Computed values

Ge3Si (space group #156); GW (G0W0@PBE) (remark: doubtful: the step to a band edge, which was taken from another method's bands, may not hold here); calculated minimum direct band gap: 0.709 eV
HfTiSi2 (space group #65); LAK; formation enthalpy: -0.35 eV/atom
MgMnO2 (space group #12); DFT (r2SCAN); lattice constant a: 5.232 Å; unit-cell parameter b: 3.050 Å; unit-cell parameter c: 5.326 Å; ρ: 4.601 g/cm^3; average distance from each atom to its closest neighbor: 2.127 Å; lattice angle β of the conventional cell: 109.2 degrees
Ga2AlSb3 (space group P3m1); GW (G0W0@PBEsol); calculated minimum direct band gap: 0.799 eV
Mo2SSe2Te (space group #156); HSE06@PBE; calculated E_gap: 0.81 eV
TiGe2O6 (space group C2), on the lattice of TiSi2O6; MS2; calculated minimum direct band gap: 4.644 eV
MgZnO2 (space group #164), +2.4% uniaxial deformation along [11-20]; optB86b-vdW+U; electron effective mass: 0.33 m_0
Y2ScAlO6 (space group #187); AM05; formation enthalpy: -3.35 eV/atom
Y2GeTiO6 (space group #155); MACE-MPA-0+D3(BJ) (machine-learned potential); volume: 14.0 Å3/atom
HfWS5 (space group #107); PET-MAD-S 1.6 (machine-learned potential) (remark: without LO-TO splitting); ω_max(Γ): 536 cm-1
MgCdSeTe (space group #25); MS2; orientationally averaged effective hole mass (harmonic average): 0.349 m_0
InGaS2 (space group #123); DFT (r2SCAN) (remark: doubtful); ⟨v_F⟩: 8.522 10⁵ m/s
SnSi3C2Ge2 (space group #156), ε_biax = -1% in the (0001) plane; PET-MAD-S 1.6 (machine-learned potential); strain energy: 2.339 meV atom⁻¹; average in-plane stress (σ_xx + σ_yy)/2 (tensile > 0): -2.261 GPa
barium ferroniobate (space group #123), ε_biax = -0.8% in the (110) plane; DFT-PBEsol; volume: 13.0 Å3/atom
Na5H7Se4O18 (space group #2), +2.4% biaxial (010) strain at constant perpendicular cell length; HSE06@PBE; calculated E_gap: 5.61 eV
4H-carborundum, relaxed from P63mc; GLLB-SC; calculated minimum direct band gap: 4.724 eV; vs experiment: SiC (cubic, F-43m): smallest direct gap 6.0 eV (300 K)
Ru3Sb4 (space group #12); PET-OMAD-S (machine-learned potential); volume: 19.5 Å3/atom
AuCuV2Se4 (space group P-6m2), at 10 GPa; DFT-PBEsol; N(E) within ~0.2 eV of E_F: 0.406 states/eV per atom
ZrMoN2 (space group #123), lattice parameters set to ZrHfN2 values; MACE-MPA-0 (machine-learned potential); K_0: 198 GPa
RuCoIr2Si8 (space group #10), lattice parameters set to RuCoNi2Si8 values; DFT (LDA); N(E) within ~0.4 eV of E_F: 0.357 states/eV per atom
InGaAl2Se6 (space group #146); DFT-PBE (remark: doubtful: the gap is so narrow that the bands may be inverted); electron effective mass: 0.05 m_0
Mn21B6Pb2 (space group #225); DFT-PBE; calculated gap between occupied and unoccupied bands at the sampled k-points (may overestimate the band gap, reported as 0 below 0.1 eV): 0.00 eV
MgCdSc4Se8 (space group #216); PET-OMat-S (machine-learned potential); G_Hill: 20.12 GPa; VRH Young's modulus: 54.06 GPa; elastic tensor component C11: 74.40 GPa; elastic tensor component C12: 49.05 GPa; elastic tensor component C44: 27.43 GPa
Co2AgCu2 (space group #12), +2% uniaxial deformation along [001]; EAM (force field); strain energy: 0.616 meV atom⁻¹; uniaxial normal stress (compression negative): 0.720 GPa